Simulation summary

| formula | symmetry | theory | remark | result |
|---|---|---|---|---|
| (101̄7) Ta₅W₂ surface | R3̄m | r²SCAN+rVV10 | - | WF 4.94 eV |
| AlPd₂ | Pnma | r²SCAN | - | formation energy -0.83 eV atom⁻¹ |
| La₃S₂Te | P3̄m1 | GGA-PBEsol | - | mass density 6.24 g/cm³; ΔE vs. competing phases 14 meV atom⁻¹; N(E_F) 0.57 per eV per atom |
| (101̄0) titanium arsenide surface | P6₃/mmc | r²SCAN+rVV10 | - | specific surface energy 1.40 J/m2 |
| Ba4BiFeO8 | Cmmm | HSE | - | computed electronic band gap 2.12 eV |
| PmAgBi2 | P4/nmm | r²SCAN+rVV10 | 4f levels left out | computed electronic band gap 0.00 eV |
| Al₄Ga₂O₉ | P3̄c1 | GGA-PBEsol | - | formation energy -2.70 eV atom⁻¹ |
| FeRh₇ | Fm3̄m | r²SCAN | - | G 147 GPa; elastic modulus 373 GPa |